We ran ωB97M(2) with measured sublimation enthalpies on the reaction Cu(hfac)(cod)(g) + 1/2 HCOOH(g) → Cu(s) + Hhfac(g) + cod(g) + 1/2 CO2(g) (Hhfac: hexafluoroacetylacetone (enol), cod: 1,5-cyclooctadiene, hfac: hexafluoroacetylacetonate) (remark: the same calculation in ωB97M-V missed its lab check) and found that its enthalpy of reaction at 298 K is 0.38 eV.
When a Si-site vacancy close to the SiO2/Si0.5Ge0.5(001) interface with relaxed Si0.5Ge0.5 (8.9 Å from interface 2 on the Si0.5Ge0.5 side, at a site with 2 Ge and 2 Si nearest neighbours) is calculated with TASK (remark: one site in one model; one charge is only metastable; a nearby site is lower; a lower state of another sort isn't counted; the same calculation in HSE06 missed its lab check), the Fermi level position above the Si0.5Ge0.5 VBM where the stable charge state changes between -2 and -3 is 1.16 eV and the Fermi level position above the Si0.5Ge0.5 VBM where the stable charge state changes between -3 and -4 is 1.33 eV.
When the reaction of Al(CH3)(NH2)2 with NH3 to form Al(NH2)3 and CH4 in the gas phase is calculated with CCSD(T)//ωB97X-D3(BJ), the reaction enthalpy ΔHr (298 K) is -83.7 kJ/mol.
When a bilayer of H-MoSeTe (Se-Mo-Te from the bottom) midway between AbA BaB and AbA CbC stacking (stacking order: bottom → top, anions: uppercase) is calculated with rev-vdW-DF2 (remark: not checked against measurements; sensitive to the choice of valence shells), the total energy referenced to the AbA BaB-stacked structure is 31.70 meV per unit cell and the d_int (distance between the layers' facing atomic planes) is 3.437 Å.
When gaseous SiF2(OH)2 (name: difluorodihydroxysilane) is calculated with G0W0@ωB97X-D3(BJ)//ωB97X-D3(BJ), the binding energy of occupied level 1 counted down from the HOMO, degenerate levels counted once is 13.5 eV, the binding energy of occupied level 2 counted down from the HOMO, degenerate levels counted once is 14.5 eV, the binding energy of occupied level 3 counted down from the HOMO, degenerate levels counted once is 15.8 eV, the binding energy of occupied level 4 counted down from the HOMO, degenerate levels counted once is 16.2 eV, the binding energy of occupied level 5 counted down from the HOMO, degenerate levels counted once is 16.7 eV and the binding energy of occupied level 6 counted down from the HOMO, degenerate levels counted once is 18.0 eV.
We ran RPBE//rev-vdW-DF2 on the step Al(C2H5)3Cl* + Cu* -> Al(C2H5)2Cl* + Cu(C2H5)* over Al/Cu-terminated η2-CuAl(001), axes b < c < a (remark: the saddle is only one stage's, and another may be higher; DFT didn't follow the whole path) and found that its activation barrier from reactants adsorbed at infinite separation is 0.54 eV.
When gaseous SnF4(C2H4) (name: (ethylene)tetrafluorotin) is calculated with binary-encounter-Bethe (BEB) theory on G0W0 levels//ωB97X-D3(BJ) (remark: not checked against measurements), the electron energy at which the ionization cross section peaks is 98 eV.
We ran HSE06-D3(BJ)//r²SCAN+rVV10 on the reaction Si(SiH3)4(g) → Si(SiH3)3* + SiH3* (dissociative adsorption; Si(SiH3)3 goes to the Ge adatom and SiH3 to the Ge rest atom) at an adatom and the nearest rest atom (bare Ge and bare Ge) on unpassivated Ge(111)-2×2 surface with germanium adatoms (lateral cell area of 1.66 nm²) (remark: r2SCAN+rVV10 missed its lab check on barriers) and found that its activation energy with respect to the adsorbed reactant is 0.57 eV, its transition-state energy relative to the separated reactants is -0.32 eV, its reverse barrier height Eb,rev is 1.65 eV and its overall reaction barrier, maximum energy rise from any state to a subsequent state is 0.57 eV.
When a freestanding (0001) thin film (t = 0.79 nm) of Co in P6_3/mmc, #194 (4 atomic planes, ordered array of 9.6 O adatoms per nm² on the upper surface) is calculated with PBEsol, the max. site magnetic moment is 1.72 μB, the lowest signed atom-resolved magnetic moment (positive along the largest moment) is 0.06 μB and the summed site magnetic moments Σm_i per 9-atom cell is 12.48 μB.
When diffusion of Ag-site Nb via Ag vacancies in fcc Ag (path: the lowest for long-range travel) is calculated with RPBE (remark: a rival form or path lies close; the same calculation in PBEsol missed its lab check), the migration volume ΔVm = ∂Em/∂P is 1.7 Å³, the biaxial strain sensitivity of the activation energy for migration, (111) plane, tension positive, signed minimum over orientations is -23 meV/%, the rate of change of the diffusion barrier with equibiaxial tensile strain in the (111) plane, highest value over orientations is 5 meV/%, the min. dE_m/dε over orientations (uniaxial stress ∥ [100], tensile ε > 0) is -55 meV/% and the largest (most positive) strain coefficient of the migration energy among orientations, under uniaxial tension along [100] is 26 meV/%.
We ran r²SCAN+rVV10 on the reaction O-Sc(C5H5)2* + H2O → O-Sc(C5H5)(OH)* + CpH (co-reactant's ligand exchange; following O-H* + ScCp3 → O-Sc(C5H5)2* + CpH; the grafted Sc is bonded to one O and one OH of the surface) on (101)-oriented alpha-cristobalite SiO2 with a silanol number of 4.9 OH/nm2 (all single silanols) (lateral cell size 1.63 nm²) (remark: not checked against measurements; includes a rearrangement of the surface) and found that its binding energy of the reactant to the surface (negative if bound) is -1.12 eV.
We ran r²SCAN on a nearest-neighbor V_Ga–Si_Ga pair in wurtzite GaN (charge -1, C1 symmetry, local vibrational mode: the 4th highest of 6 found about its light atoms, in a phonon gap) (remark: its lab check passed, but had no case like this; the defect has a further local mode, which wasn't calculated) and found that its ω_harm is 454 cm^-1, its harmonic wavenumber for ²⁸Si → ³⁰Si isotopic substitution at the Si atom of the defect is 451 cm^-1 and its mode wavenumber in the harmonic approximation (one N 1.69 Å from the defect's Si labelled as ¹⁵N rather than ¹⁴N) is 449 cm^-1.